Simulation summary

compound, case, functional, remark, nuclear quadrupole interaction constant C_Q(¹¹⁵In) [MHz], asymmetry parameter η of the electric field gradient tensor
a-InGaZnO4 at a low density of 5.53 g/cm³, "In atom (with a share of the trapped electrons; neighbours O at 2.13, 2.14 and 2.53 Å; nearest metal Ga at 2.77 Å; 3.12 Å from the defect) at interstitial H (charge -1; as a hydroxyl; nearest metals Ga at 2.4 Å, Zn at 2.5 Å, In at 3.1 Å, Ga at 3.4 Å and Zn at 3.6 Å)", LAK on r²SCAN geometries, "such values missed their lab check, which had only other elements; a learned potential made the glass; metals trap two of the electrons, and in HSE06 such forms are almost never as stable as charge +1; includes a lasting rearrangement of the glass", 381, 0.71